Task: estimate the r2SCAN on HSE06 geometries result for Li on C's site in C (Fd-3m) (charge -1, spin 1, about Cs symmetry, nucleus: C with 4 C at 1.53 to 1.55 Å, 4.48 Å from the atom with the most spin, mean of 2 alike) (remark: in a test radical the isotropic part was over 25% off the all-electron value).
Answer: A_iso(¹³C) 8.70 MHz and ¹³C anisotropic hyperfine parameter b (A∥ = a + 2b) 1.46 MHz

Q: What does r2SCAN on HSE06 geometries give for a defect pair of a B substitutional on C and a vanadium substitutional on Si in 4H-silicon carbide (P6_3mc) (4H polytype, charge -1, spin 1/2, on the quasi-cubic site of C and the quasi-cubic site of Si, about Cs symmetry, nucleus: C with 3 Si at 1.85 to 1.86 Å and 1 V at 1.97 Å, 1.97 Å from the atom with the most spin, mean of 2 alike) (remark: a mean over unlike nuclei or directions; sensitive to the k-mesh; in a test radical the isotropic part was over 25% off the all-electron value)?
A: The A_iso(¹³C) is -13.7 MHz and the ¹³C anisotropic hyperfine parameter b (A∥ = a + 2b) is 0.69 MHz.